## wurtzite GaN, N self-interstitial neighboring an Al-on-Ga substitution, charge +2, spin 1/2, about C1 symmetry, nucleus: Ga with 4 N at 1.92 to 1.97 Å, 5.36 Å from the atom with the most spin
DD-PBE0 on HSE06 geometries results
⁶⁹Ga quadrupolar coupling constant C<sub>Q</sub>: -9.47 MHz
site spin magnetisation (Voronoi-cell integration): 0.002 electrons

## β-Ga2O3 (space group C2/m), Si on Ga's site next to a vacancy of Ga, charge -1, spin 1/2, on the Ga site with 4 O at a mean 1.84 Å and the Ga site with 4 O at a mean 1.84 Å, about Cs symmetry, nucleus: Ga with 6 O at 1.91 to 2.12 Å, 2.01 Å from the atom with the most spin
PBEsol on HSE06 geometries results
remark: this charge is never the stable one
⁶⁹Ga quadrupolar coupling constant C<sub>Q</sub>: 13.1 MHz
site spin magnetisation (Voronoi-cell integration): -0.005 electrons

## InGaZnO4 (space group P2/m), Al on Ga's site next to interstitial F, Ga and Zn ordered in rows, charge +2, spin 3/2, about C1 symmetry, nucleus: Ga with 5 O at 1.89 to 2.10 Å, 4.38 Å from the atom with the most spin
DD-PBE0 on HSE06 geometries results
⁶⁹Ga quadrupolar coupling constant C<sub>Q</sub>: 12.9 MHz
site spin magnetisation (Voronoi-cell integration): -0.013 electrons